First-principles data

We ran r2SCAN on a Zn atom (bonded to 4 O; 3.81 Å from the defect) at an O vacancy (charge +2; the missing O was bonded to 1 Ga and 2 Zn; nearest metals Zn at 1.7 Å, Ga at 2.6 Å, Zn at 3.1 Å, Zn at 3.2 Å and Ga at 3.3 Å) in amorphous ternary oxide containing gallium and zinc in a mole ratio of 1 to 2 (remark: such values missed their lab check; a learned potential made the glass) and found that its ⁶⁷Zn NQCC (C_Q) is 27.4 MHz and its ηQ is 0.20.

When the Sc_{Si}–C_{i} center in 4H-SiC [P6_3mc, #186] (k configuration on the Si sublattice, M(q = +3) = 0 μ_B, M(q = +2) = 1 μ_B) is calculated with r2SCAN (remark: the same atoms are lower as another defect; one charge is never the lowest (negative U); an unsure charge correction; one charge would lose its carrier to a band; such values missed their lab check), the PL FWHM (0 K, electron capture, initial charge +3) is 0.44 eV.

When the B_{N}–O_{N} center in h-BN (at the measured lattice, charge 0, spin 1/2, about C1 symmetry, nucleus: B with 2 N at 1.45 Å and 1 B at 1.58 Å, 1.58 Å from the atom with the most spin) is calculated with HSE06 (remark: in a test radical the isotropic part was over 25% off the all-electron value), the principal ¹¹B hyperfine coupling constant of smallest magnitude is -6.94 MHz, the principal ¹¹B hyperfine coupling constant with the second-largest absolute value is -18.1 MHz, the ¹¹B hyperfine tensor eigenvalue of largest magnitude is -20.2 MHz and the core contribution to A_iso(¹¹B) is -4.11 MHz.

When a Zn atom (bonded to 5 O; 3.44 Å from the defect) at an O vacancy holding one H (charge -1; as H on metal; the missing O was bonded to 2 Ga and 1 Zn; nearest metals Ga at 1.6 Å, Zn at 1.7 Å, Ga at 1.9 Å, Ga at 2.9 Å and Zn at 3.4 Å) in amorphous indium gallium zinc oxide with an atomic ratio of In:Ga:Zn = 1:3:2 is calculated with LAK on r2SCAN geometries (remark: such values missed their lab check; a learned potential made the glass; it may ionize in a larger cell; metals trap two of the electrons, and in HSE06 such forms are almost never as stable as charge +1), the ⁶⁷Zn NQCC (C_Q) is -18.6 MHz.

When oxygen vacancy near the a-ZrO2/a-SiO2 interface (interface 2, depth 1.4 Å into a-SiO2, CN(Si) = 2, CN(Zr) = 1) is calculated with HSE06 (remark: one site in one model; not converged with the cell's size; this method missed its lab check), the effective correlation energy U_eff at charge state 0 is 2.09 eV.

We ran LAK with a full core hole on r2SCAN geometries on an O atom (neighbours In at 2.09 Å (which has 5 O), In at 2.09 Å (6 O), In at 2.11 Å (6 O)) in amorphous ternary oxide containing indium and zinc in a mole ratio of 5 to 1 (no defects, quench #6, broadening = 1 eV, energy calibrated to expt. ZnO peak) (remark: not checked against measurements; a learned potential made the glass) and found that its O K-edge absorption cross section at the 1st of 3 peaks is 0.86 Mb, its O K-edge absorption cross section at the 2nd of 3 peaks is 0.83 Mb and its oxygen K-edge X-ray absorption cross section at peak 3 of 3 is 0.45 Mb.

We ran HSE06 on the V_{O}–V_{Zr} center in ordered Hf0.5Zr0.5O2 [Pc, #7] (O site, CN = 1 Hf + 2 Zr, ⟨d⟩ = 2.11 Å, M = 1 μB (q = +1) and 0 μB (q = 0), metastable geometry for q = +1) (remark: such values missed their lab check) and found that its PL FWHM (0 K, electron capture, initial charge +1) is 0.58 eV.

We ran transition-state theory on ωB97M-V//r2SCAN+rVV10 on the reaction O-AlMeCl* + O3 → O-AlCl(OOOMe)* (oxidant's insertion; following O-H* + AlMe2Cl → O-AlMeCl* + CH4; the grafted Al is bonded to one O and two OH of the surface) on α-Al2O3(0001), hydroxylated, 15.3 bridging OH groups/nm² (1.37 nm² surface cell) (remark: not checked against measurements; a barrierless path may exist; a higher saddle may lie on the way; its electronic state is in doubt; one determinant describes ozone poorly; the saddle covers only a later part of the step) and found that its log10(k/s⁻¹) from the start of the reaction path at 100 °C is 8.3, its log10(k/s⁻¹) from the start of the reaction path at 200 °C is 8.9, its log10(k/s⁻¹) from the start of the reaction path at 300 °C is 9.4 and its log10(k/s⁻¹) from the start of the reaction path at 400 °C is 9.7.

When the Cl_{O}–V_{O} center in baddeleyite (ZrO2) (charge +2, spin 1/2, on the O site with 3 Zr at a mean 2.09 Å and the O site with 3 Zr at a mean 2.09 Å, about C1 symmetry, nucleus: Zr with 6 O at 2.03 to 2.28 Å, 3.48 Å from the atom with the most spin) is calculated with r2SCAN on HSE06 geometries (remark: hardly checked against measurements for such a metal; much of the isotropic part may be the PAW potential's error; the isotropic part is numerically unsure by about 3 MHz; the orbital term is left out, and may be large; the isotropic part lacks core polarization; in a test radical the isotropic part was over 25% off the all-electron value), the ⁹¹Zr Fermi contact term A_iso is -53.5 MHz.

We ran r2SCAN on oxygen trapped by the tantalum vacancy in hexagonal TaSi2 [P6_222, #180] (oxygen with 3 Si in its first coordination shell) and found that its O LVM energy (lowest of 3 modes, fixed host) is 44 meV, its O LVM energy (middle of 3 modes, fixed host) is 55 meV and its energy of the highest of the three local vibrational modes of O in a frozen host lattice is 66 meV.

We ran r2SCAN on a Zn atom (bonded to 4 O; 3.94 Å from the defect) at an O vacancy holding two H (charge 0; as two H on metals; the missing O was bonded to 2 In, 1 Ga and 1 Zn; nearest metals In at 2.0 Å, In at 2.2 Å, Ga at 2.3 Å, Zn at 2.8 Å and Ga at 3.3 Å) in amorphous indium gallium zinc oxide with an atomic ratio of In:Ga:Zn = 3:1:2 (remark: such values missed their lab check; a learned potential made the glass; includes a lasting rearrangement of the glass) and found that its ⁶⁷Zn NQCC (C_Q) is 14.2 MHz and its ηQ is 0.83.

When the Be_{Ga}–F_{N} center in wurtzite GaN [P6_3mc, #186] (charge -1, C1 but nearly Cs symmetry, local vibrational mode: the 3rd highest of 4, in a phonon gap) is calculated with RPBE at r2SCAN's lattice (remark: its lab check passed, but had no case like this), the harm. freq. is 456 1/cm.

We ran DD-RSH-CAM on Re_{Sb} in monoclinic BiSbTe3 [P2/m, #10] (alloy with ordered site occupancies) (remark: this method missed its lab check) and found that its most positive thermodynamically stable charge state is 1 e and its lowest stable charge state is 0.00 e.

We ran r2SCAN on r2SCAN+rVV10 geometries on the adsorbed product of the step SiCl3* → SiCl2* + Cl* (earlier: Si2Cl6 dissociates at its bond to SiCl3; SiCl3 = trichlorosilyl) on pristine p(2×2)-reconstructed Si(100) with buckled dimers (adsorbate coverage of 0.85 per nm²) (remark: the product may have lower forms) and found that its change in vacuum level on adsorption (after minus before) is 0.24 eV.

We ran RPBE//rev-vdW-DF2 on the reaction SiCl3F* → SiCl3* + F* on Si-terminated HfSi(210) (axes b < c < a) (remark: the path may rise further; only an estimate, as no saddle converged; further bonds break past the saddle; the reactant is unbound in this method, so this means little) and found that its reaction barrier measured from the adsorbed reactant is 0.06 eV.

When an As dangling bond with two Ga and one Al back bonds near the interface between Al2O3 and As-terminated GaAs(001) (1.0 Å into the GaAs from interface 2, the lower As-terminated (001) face of GaAs against Al2O3, total charge 0, reaction: As-H → bare As + H on a nearby anion) is calculated with HISS + transition-state theory with a kT/h prefactor (remark: one path at one site in one model; not checked against measurements), the log10 of the ZPE-corrected forward rate constant in s⁻¹ at 125 °C is -12.3, the log10 of the ZPE-corrected forward rate constant in s⁻¹ at 400 °C is -1.8, the log10(k_rev/s⁻¹) with zero-point energy correction at 125 °C is 6.5 and the log10(k_rev/s⁻¹) with zero-point energy correction at 400 °C is 9.3.

When the gas-phase conversion of HfH(CH3O)3 to HfH2(CH3O)2 via protonolysis by H2 with release of CH3OH is calculated with transition-state theory with Eckart tunneling on PW6B95-D3(BJ)//ωB97X-D3(BJ) (remark: the same calculation in ωB97M-V missed its lab check on rates), the decadic logarithm of the reaction rate constant in cm³ per molecule per second at 100 °C in the high-pressure limit is -31.8, the decadic logarithm of the reaction rate constant in cm³ per molecule per second at 200 °C in the high-pressure limit is -27.3, the decadic logarithm of the reaction rate constant in cm³ per molecule per second at 300 °C in the high-pressure limit is -24.5 and the decadic logarithm of the reaction rate constant in cm³ per molecule per second at 400 °C in the high-pressure limit is -22.6.

We ran r2SCAN on a freestanding 3.09 nm thick membrane with (101) surface orientation, made of tetragonal Al3Os2 [I4/mmm, #139] ([1-1-1] transport at 300 K, 51-atomic-layer slab with two Al-terminated surfaces, each cleaved 0.59 Å above the underlying Al layer) (remark: not checked against measurements; magnetic here, unlike the bulk, perhaps spuriously; functionals differ widely on its moments) and found that its ballistic electrical conductance per unit width with a rigid -0.2 eV shift of the Fermi level is 10.1 G₀/nm, its ballistic electrical conductance per unit width with a rigid -0.1 eV shift of the Fermi level is 8.09 G₀/nm, its ballistic electrical conductance per unit width with a rigid +0.1 eV shift of the Fermi level is 7.84 G₀/nm and its ballistic electrical conductance per unit width with a rigid +0.2 eV shift of the Fermi level is 7.32 G₀/nm.

When an O atom (bonded to 1 Ti at 1.95 Å and 2 Zr at 1.99 to 2.49 Å; 2.8 Å from the defect's centre; 2.0 Å into the monoclinic ZrO2(010) from the electrode's outer plane) at F on N's site (in the electrode's outer plane) in a stack of m-phase ZrO2(010) film between TiN(001) contacts with 5.5 added oxygen atoms per square nanometer is calculated with LAK ΔSCF on r2SCAN geometries (remark: atoms' shifts narrowly missed their lab check; one small model of the interface; the shift's zero is unsure by a few tenths of an eV), the ΔBE(O 1s) vs. the defect-free m-ZrO2(010) mean at 3–5.5 Å from the metal is -0.84 eV.

We ran ωB97X-D3(BJ) on the reactant complex (RC) for the ligand-exchange reaction TaH2F3 + AlH3 → TaH3F2 + AlH2F in the gas phase (2S+1 = 1) and found that its Ta–F distance (bond broken in the reaction) is 1.87 Å, its Mayer bond order of the reaction's scissile Ta–F bond is 1.07, its Al–H distance (bond broken in the reaction) is 1.75 Å, its Mayer bond order of the reaction's scissile Al–H bond is 0.37, its r_Ta–H (bond formed during the reaction) is 1.87 Å and its Mayer bond order of the new Ta–H bond made by the reaction is 0.56.

When Co on Sn's site in rutile SnO2 [P42/mnm] (charge 0, spin 1/2, about D2h symmetry, nucleus: Sn with 6 O at 2.06 to 2.07 Å, 5.74 Å from the atom with the most spin, mean of 8 alike) is calculated with HSE06, the Voronoi spin population of the atom is 0.000 electrons.

When a capacitor at V = 0 (film: wurtzite Al0.67Sc0.33N (0001), both electrodes: TiN (111) with Ti termination) (8 cation planes thick, ordered alloy with zigzag chains of the rarer cation, rock-salt TiN strained to fit the film, single domain, with Ga in place of all the outermost cations at its top interface, at the bottom electrode) is calculated with RPBE on r2SCAN+rVV10 geometries (remark: the same calculation in r2SCAN+rVV10 missed its lab check; the electrode is strained by up to 5.6%; an interface reacted; carriers spilled into the film in r2SCAN+rVV10, so barriers and fields reflect a pinned band edge, not the interface; includes any change in the interface's bonding), the electron barrier change ΔΦn upon polarization switching (away from the electrode minus toward it) is -1.31 eV.

When gaseous TeO2Br2 (name: dibromodioxotellurium) is calculated with G0W0@ωB97X-D3(BJ)//ωB97X-D3(BJ) (remark: not checked against measurements), the BE of occupied level 14 (levels counted from the highest, degeneracies grouped) is 29.2 eV and the BE of occupied level 15 (levels counted from the highest, degeneracies grouped) is 30.7 eV.

When Li migration by the interstitial mechanism in Ti [P63/mmc] is calculated with RPBE on r2SCAN geometries (remark: not checked against measurements; a lower path may be missing), the solution energy at the highest saddle point, relative to bulk Li is 2.87 eV.

We ran r2SCAN on HSE06 geometries on the Al_{C}–O_{C} center in cubic diamond (C) (charge 0, spin 1/2, about Cs symmetry, nucleus: C with 4 C at 1.48 to 1.55 Å, 1.48 Å from the atom with the most spin, mean of 2 alike) and found that its Voronoi spin population of the atom is -0.005 electrons.

When an O atom (bonded to 2 Si and Ge of the surface) of reacted O2 (split into O (on Si) and O (on Ge and Si)) on pristine Si0.5Ge0.5(100) with buckled dimers in a p(2×2) arrangement (adsorbate coverage of 0.82 per nm²) is calculated with HSE06 ΔSCF on r2SCAN+rVV10 geometries (remark: not checked against measurements; one random arrangement of the alloy; other products may be lower), the O 1s CLS relative to O coordinated to 2 H in an isolated H2O molecule is -3.42 eV.

We ran optB88-vdW//rev-vdW-DF2 on the elementary step AlCl* → Al* + Cl* on the Al-terminated (10-11) surface of Ni2Al3 (remark: this method puts whole depositions too far uphill) and found that its reaction energy with each species adsorbed separately is -0.32 eV.

When an O atom (bonded to 1 Al at 1.87 Å, 1 Zn at 1.93 Å and 1 In at 2.11 Å; 2.1 Å from the defect's centre; 0.6 Å into the amorphous In3GaZn2O8 from the interface) at an In vacancy with added H (charge +1; spin moment 1 μB; 1.6 Å into the amorphous In3GaZn2O8 from the interface) in a stack of amorphous In3GaZn2O8 capped with amorphous Al2O3 is calculated with HSE06 ΔSCF (remark: atoms' shifts narrowly missed their lab check; one small model of the interface; the mean of any spin-split line; the passivant doesn't stay bonded at the defect), the ΔBE (O 1s, same atom, with defect minus without) is -0.29 eV.

When indium in place of an nickel atom in amorphous Ni55W45 (averaged over the different sites) is calculated with PBEsol on r2SCAN geometries (remark: not checked against measurements; a learned potential made the glass; only 1 site gave a value; sites were chosen for an easy hop of the host's atom), the Eb(solute–V_Ni), neighbouring pair, positive for attraction is -0.45 eV.

When Ga on Mg's site next to a vacancy of Mg in MgO [Fm-3m] (charge +1, spin 1, about C2v symmetry, nucleus: O with 5 Mg at 2.14 to 2.23 Å, with the most spin, mean of 2 alike) is calculated with DD-PBE0 on HSE06 geometries, the isotropic hyperfine parameter a for ¹⁷O is -26.3 MHz, the A_dip(¹⁷O) (A∥ = A_iso + 2A_dip) is -62.9 MHz, the eQV_zz/h at the ¹⁷O nucleus is -16.0 MHz and the Voronoi spin population of the atom is 0.857 electrons.

When a C atom (in C4H13N2Si; bonded to 3 H and N; one of 4 alike) of the adsorbed product of the step O-H* + SiH(NMe2)3 → O-SiH(NMe2)2* + HNMe2 on Ge(100)-(2×1) with one OH and one H coadsorbed on each dimer in a non-alternating arrangement along the row (adsorbate coverage of 0.78 per nm²) is calculated with r2SCAN on r2SCAN+rVV10 geometries (remark: the product may have lower forms), the initial-state Bader charge of C (no core hole) is 0.38 e, the net Bader charge of the core-ionized carbon atom, core-hole charge included is -0.75 e, the gain in QTAIM electron population of the adsorbate due to the core hole (exaggerates the charge transfer) is 0.10 and the full span of initial-state C 1s XPS shifts within the set of like atoms (highest − lowest) is 0.34 eV.

When a surface In atom (bonded to 3 P, and to C of the adsorbate; level with the adsorbate-free surface's top heavy atom) beside the adsorbed product of the step ZnEt2 → ZnEt* + Et* on bare InP(110) (coverage 0.68 per nm²) is calculated with r2SCAN on r2SCAN+rVV10 geometries (remark: the product may have lower forms), the initial-state Bader charge of In (no core hole) is 1.00 e and the net Bader charge of the core-ionized indium atom, core-hole charge included is 1.19 e.